{"formula": "gaseous C5Me5", "case": "name: pentamethylcyclopentadienyl radical", "xc": "ωB97M-V//ωB97X-D3(BJ)", "remark": "not checked against measurements", "vertical ionization potential [eV]": 7.04, "EA_vert [eV]": 1.04, "first VDE of the corresponding monoanion [eV]": 1.48}
{"formula": "gaseous Ga(OSiH3)", "case": "name: (siloxo)gallium", "xc": "B2GP-PLYP-D3(BJ)//ωB97X-D3(BJ)", "remark": "not checked against measurements", "vertical ionization potential [eV]": 10.02, "adiabatic ionisation energy [eV]": 9.59}
{"formula": "gaseous Ir(C2H4)(CO)", "case": "name: carbonyl(ethylene)iridium", "xc": "PBE0-D3(BJ)//ωB97X-D3(BJ)", "remark": "not checked against measurements", "vertical ionization potential [eV]": 7.93, "adiabatic ionisation energy [eV]": 7.65, "EA_vert [eV]": 1.03, "EA_ad [eV]": 1.66, "first VDE of the corresponding monoanion [eV]": 1.87}
{"formula": "gaseous Si(OSiH3)", "case": "name: (siloxo)silicon", "xc": "r²SCAN-D4//ωB97X-D3(BJ)", "remark": "not checked against measurements", "vertical ionization potential [eV]": 6.87, "adiabatic ionisation energy [eV]": 6.42, "EA_vert [eV]": 0.75, "EA_ad [eV]": 0.97, "first VDE of the corresponding monoanion [eV]": 1.18}
{"formula": "gaseous IrCp(CO)(NH3)", "case": "name: ammine(carbonyl)(cyclopentadienyl)iridium", "xc": "r²SCAN-D4//ωB97X-D3(BJ)", "remark": "not checked against measurements", "vertical ionization potential [eV]": 6.13, "adiabatic ionisation energy [eV]": 6.04, "AEA (anion consists of loosely bound fragments) [eV]": 0.52, "VDE of the anionic complex of weakly interacting fragments [eV]": 1.94}
{"formula": "gaseous CaH2", "case": "name: calcium dihydride", "xc": "ωB97M-V//ωB97X-D3(BJ)", "remark": "not checked against measurements", "vertical ionization potential [eV]": 8.19, "IP_ad (cation rearranges during geometry optimization) [eV]": 6.11, "EA_vert [eV]": 0.07, "EA_ad [eV]": 0.44, "first VDE of the corresponding monoanion [eV]": 0.60}
{"formula": "gaseous NbF4", "case": "name: niobium tetrafluoride", "xc": "r²SCAN-D4//ωB97X-D3(BJ)", "remark": "not checked against measurements", "vertical ionization potential [eV]": 8.71, "adiabatic ionisation energy [eV]": 8.00, "EA_vert [eV]": 0.36, "EA_ad [eV]": 1.33, "first VDE of the corresponding monoanion [eV]": 2.13}
{"formula": "gaseous MoO2Cl(NMe2)", "case": "name: chloro(dimethylamido)dioxomolybdenum", "xc": "B2GP-PLYP-D3(BJ)//ωB97X-D3(BJ)", "remark": "not checked against measurements", "vertical ionization potential [eV]": 9.58, "adiabatic ionisation energy [eV]": 9.07, "EA_vert [eV]": 0.28, "EA_ad [eV]": 1.36, "first VDE of the corresponding monoanion [eV]": 2.19}